Calculated properties

## wurtzite aluminium nitride, vacancy–H defect pair (V_N–Hᵢ), charge -2, atom: N with 4 Al at 1.83 to 1.95 Å, 2.3 Å from the defect
r2SCAN results
remark: the vacancy's electrons may be shared out unevenly
ground-state Bader charge of N: -2.40 e
shift in the QTAIM atomic charge of N from its value in the defect-free crystal: 0.00 e